crystal; case; functional; remark; result
TaCp(CO) adsorbed on Al-terminated Al3Ta(110); -; RPBE//rev-vdW-DF2; the same calculation in rev-vdW-DF2 missed its lab check; E_f (vs. Ta(s), CH₄(g), H₂O(g), H₂(g)) 7.37 eV
CH₂CHCH₂/Mo(321) adsorption system; -; rev-vdW-DF2; this method missed its lab check; formation energy relative to CH₄(g) and H₂(g) 1.03 eV
substitutional nitrogen impurity (N_O) in amorphous In-Ga-Zn-O of composition In:Ga:Zn = 3:1:1; O site, d(In–O) = 2.09, 2.12, 2.15 Å in the defect-free cell, EF = E_CBM, chemical potentials from ½N₂ and ½O₂; DD-PBE0; "a learned potential made the glass; not checked against measurements, and a related check on crystals missed; a single hole may be bound too weakly; one site in one model"; E^f (q = 0) 4.57 eV
cyclo[CH₂CH₂CH₂CH₂CH](ads) on Al₃Sc(111), Al/Sc-terminated; -; RPBE//rev-vdW-DF2; the same calculation in rev-vdW-DF2 missed its lab check; formation energy relative to CH₄(g) and H₂(g) 5.06 eV
cyclo[C(CH₂CH₃)CH₂CH₂CH₂CH₂]* on Ru(101̄1); -; rev-vdW-DF2; this method missed its lab check; formation energy relative to CH₄(g) and H₂(g) 4.25 eV
self-trapped holes (a peroxide at charge +2) in amorphous In-Ga-Zn oxide (In:Ga:Zn = 1:2:1); mean over sites at the top of the valence band, Fermi level at the conduction band minimum, against the perfect film; DFT (r2SCAN); "a learned potential made the glass; not checked against measurements, and a related check on crystals missed"; E^f (q = +2) 3.20 eV
one N atom replacing one O atom in a-InGaZnO₄ at a reduced density of 5.53 g/cm³; fourfold O site in the pristine host with Ga at 1.87 Å and In at 2.11, 2.24 and 2.42 Å, EF = EC, ½N₂ and ½O₂ as references; HSE06 (relaxed in HSE06); "a learned potential made the glass; not checked against measurements, and a related check on crystals missed; one site in one model; includes a lasting rearrangement of the glass"; E^f (q = +1) 5.08 eV
CH₃NC(CH₃)NC/CoSi(100) with mixed Co/Si termination; -; rev-vdW-DF2; this method missed its lab check; energy of formation from CH₄(g), NH₃(g) and H₂(g) 4.50 eV
AlHI/IrAl(110) with mixed Al/Ir termination; -; r2SCAN+rVV10//rev-vdW-DF2; "the same calculation in rev-vdW-DF2 missed its lab check; a bond is so stretched that an adsorbate may be little more than its pieces; some starts fell apart, so it may be short-lived"; formation energy relative to Al(s) and HI(g) -3.76 eV
cyclo[C(CH2CH3)(SiH2)CHCHCHCH] adsorbed on Si-terminated NiSi2(111); -; rev-vdW-DF2; this method missed its lab check; energy of formation from CH₄(g), SiH₄(g) and H₂(g) 5.89 eV
Cl-doped amorphous In-Zn-O (one Cl_O, In:Zn = 1:2); O site originally coordinated by two Zn (1.96, 2.03 Å) and two In (2.06, 2.46 Å), Fermi level at the CBM, relative to ½Cl₂ and ½O₂; hybrid DFT (HSE06); "a learned potential made the glass; not checked against measurements; one site in one model; a lower form of another sort isn't counted"; E^f (q = +1) 1.05 eV
CCN adsorbed on Ir(111); -; optB88-vdW//rev-vdW-DF2; the same calculation in rev-vdW-DF2 missed its lab check; energy of formation from CH₄(g), NH₃(g) and H₂(g) 3.55 eV
CH₃NHCH/Rh(111) adsorption system; -; optB88-vdW//rev-vdW-DF2; the same calculation in rev-vdW-DF2 missed its lab check; energy of formation from CH₄(g), NH₃(g) and H₂(g) 1.25 eV
oxygen interstitial (O_i) in a-In-Ga-Zn-O with In:Ga:Zn = 2:1:3; at a site where it rests at charge 0 as a peroxide ion, with O bonded to Zn at 2.01 Å, Zn at 2.01 Å, Zn at 2.05 Å, and O bonded to Zn at 1.92 Å, In at 2.20 Å, Fermi level at the conduction band minimum, against ½O2; hybrid DFT (HSE06); "a learned potential made the glass; not checked against measurements, and a related check on crystals missed; one site in one model"; "E^f (q = 0) 0.76 eV; E^f (q = -2) -0.96 eV"
Ta(HBr)(NH)Br₃ adsorbed on (101̄1)-oriented ε-TaN terminated by nitrogen atoms; -; r2SCAN+rVV10//rev-vdW-DF2; the same calculation in rev-vdW-DF2 missed its lab check; E_f (vs. Ta(s), HBr(g), NH₃(g), H₂(g)) -7.78 eV
substitutional fluorine impurity (F_O) in amorphous In-Ga-Zn-O of composition In:Ga:Zn = 1:4:1; O site, d(Ga–O) = 1.88, 1.89, 2.00 Å in the defect-free cell, EF = E_CBM, chemical potentials from ½F₂ and ½O₂; DFT (r2SCAN); "a learned potential made the glass; not checked against measurements; one site in one model; may include the glass's own relaxation; the ion has left its site, so it's more like an interstitial near a neutral vacancy; includes a lasting rearrangement of the glass"; E^f (q = -1) 0.74 eV
an interstitial O2 molecule in amorphous In-Zn oxide (In:Zn = 1:3); mean over sites beside voids, Fermi level at the conduction band minimum, against O2 gas; DD-PBE0; "a learned potential made the glass; not checked against measurements, and a related check on crystals missed; without dispersion"; "E^f (q = 0) 1.68 eV; E^f (q = -1) 0.57 eV; E^f (q = -2) -0.04 eV"
cyclo[C(CH₃)(NCH₃)N(CH₃)SiH]* on Co(0001); -; rev-vdW-DF2; "this method missed its lab check; some starts fell apart, so it may be short-lived"; formation energy relative to CH₄(g), NH₃(g), SiH₄(g) and H₂(g) 2.86 eV
CH2NH2 adsorbed on Mo/Si-terminated tetragonal MoSi2(110); -; RPBE//rev-vdW-DF2; the same calculation in rev-vdW-DF2 missed its lab check; energy of formation from CH₄(g), NH₃(g) and H₂(g) 1.23 eV
an O vacancy near the interface of amorphous Al2O3 on amorphous InGaZnO4; 2.4 Å into the amorphous InGaZnO4 from interface 1, at a site bonded to 2 Ga + 1 Zn, Fermi level at the VBM of amorphous InGaZnO4, against O2 molecules; hybrid DFT (HSE06); "one site in one model; not checked against measurements"; "defect formation energy E_f for q = +1 1.53 eV; defect formation energy E_f for q = 0 3.89 eV"
SiCl2I adsorbed on Si-terminated CoSi2(111); -; r2SCAN+rVV10//rev-vdW-DF2; the same calculation in rev-vdW-DF2 missed its lab check; formation energy relative to HCl(g), SiH₄(g), HI(g) and H₂(g) -3.64 eV
atomic N adsorbed on Si-terminated C49-TiSi2(021) (axes a < c < b); -; RPBE//rev-vdW-DF2; the same calculation in rev-vdW-DF2 missed its lab check; formation energy relative to NH₃(g) and H₂(g) -0.05 eV
fluorine interstitial (F_i) in a-In-Ga-Zn-O with In:Ga:Zn = 1:3:2; fluoride site at q = -1, bond lengths F–Zn 2.03 Å and F–Ga 2.03 Å, EF at the CBM, referenced to ½F₂; DD-PBE0; "a learned potential made the glass; not checked against measurements; one site in one model"; E^f (q = -1) -3.95 eV
MoO(H₂O)(NH) adsorbed on the Mo/N-terminated (001) surface of β-Mo₂N; -; r2SCAN+rVV10//rev-vdW-DF2; the same calculation in rev-vdW-DF2 missed its lab check; E_f (vs. Mo(s), NH₃(g), H₂O(g), H₂(g)) -2.33 eV
fluorine interstitial (F_i) in a-In-Ga-Zn-O with In:Ga:Zn = 4:1:1; site occupied as fluoride at defect charge -1, F lying 2.18 and 2.20 Å from two In cations and 2.23 Å from one Zn, electron chemical potential at the CBM, ½F₂ reference state; hybrid DFT (HSE06); "a learned potential made the glass; not checked against measurements; one site in one model"; E^f (q = -1) -3.08 eV
W(C₂H₅)F₃/W(110) adsorption system; -; RPBE//rev-vdW-DF2; the same calculation in rev-vdW-DF2 missed its lab check; E_f (vs. W(s), CH₄(g), HF(g), H₂(g)) -0.68 eV
NiHCl/NiAl(110) with mixed Al/Ni termination; -; r2SCAN+rVV10//rev-vdW-DF2; the same calculation in rev-vdW-DF2 missed its lab check; formation energy relative to Ni(s) and HCl(g) -0.97 eV
cyclo-[CCHCHCHCH] on Si-terminated Mo₃Si(110); -; r2SCAN+rVV10//rev-vdW-DF2; the same calculation in rev-vdW-DF2 missed its lab check; formation energy relative to CH₄(g) and H₂(g) 6.07 eV
Al(C2H5) adsorbed on Al/Rh-terminated RhAl(110); -; rev-vdW-DF2; this method missed its lab check; E_form (ref. Al(s), CH₄(g), H₂(g)) -0.21 eV
substitutional nitrogen impurity (N_O) in amorphous In-Ga-Zn-O of composition In:Ga:Zn = 2:3:1; site: O, original coordination: 2 Ga (1.83, 1.87 Å) + 1 In (2.16 Å), Fermi level: CBM, reference states: ½N₂ and ½O₂; DD-PBE0; "a learned potential made the glass; not checked against measurements, and a related check on crystals missed; a single hole may be bound too weakly; one site in one model"; E^f (q = 0) 4.92 eV
COOH/TiN(100) with mixed N/Ti termination; -; RPBE//rev-vdW-DF2; the same calculation in rev-vdW-DF2 missed its lab check; energy of formation from H₂O(g), CH₄(g) and H₂(g) 2.07 eV
oxygen interstitial (O_i) in a-In-Ga-Zn-O with In:Ga:Zn = 1:1:2; at a site where it rests at charge 0 as a peroxide ion, with O bonded to Ga at 1.89 Å, Ga at 1.97 Å, and O bonded to Zn at 2.10 Å, In at 2.14 Å, Fermi level at the conduction band minimum, against ½O2; HISS; "a learned potential made the glass; not checked against measurements, and a related check on crystals missed; one site in one model; includes a lasting rearrangement of the glass"; E^f (q = -2) -1.81 eV